Rb2KCoH6 [Fm-3m], H(i)^{0}, 40-atom supercell, elemental reference states by r2SCAN+rVV10 -> energy of formation 1.59 eV
ordered InP0.5As0.375Sb0.125 [P3m1], Vac(In)^{0} (site 1 of 8), 48-atom supercell, elemental reference states by LDA (remark: doubtful: it includes the strain energy of another functional's geometry) -> energy of formation 4.10 eV
La2Au3Zn4Ga [P-4m2], Vac(Au)^{0} (4-fold site), 30-atom supercell, elemental reference states by PBEsol -> energy of formation 1.34 eV
RaAlO6I [P312], neutral Al interstitial, 27-atom cell, from the pure elements by PBEsol (remark: doubtful: the cell's symmetry or starting geometry may have kept it from a lower structure) -> energy of formation 1.40 eV
Cd5ZnS5Se [Cm], Vac(Cd)^{0} (site 2 of 5), 36-atom supercell, elemental reference states by PBEsol+D3(BJ) (remark: doubtful: it includes the strain energy of another functional's geometry) -> energy of formation 4.19 eV
In5AlAs5Sb [P3m1], Vac(As)^{0} (site 1 of 5), 36-atom supercell, elemental reference states by r2SCAN (remark: doubtful) -> energy of formation 2.64 eV
Ca5Zn2Sb [Fmmm], Vac(Ca)^{0} (14-fold site), 32-atom supercell, elemental reference states by r2SCAN+SOC (remark: doubtful: it includes the strain energy of another functional's geometry) -> energy of formation 0.76 eV
ZrPd6Zn [P4/mmm], neutral Zn-on-Pd antisite (site 2 of 2), 32-atom cell, from the pure elements by r2SCAN -> energy of formation -0.50 eV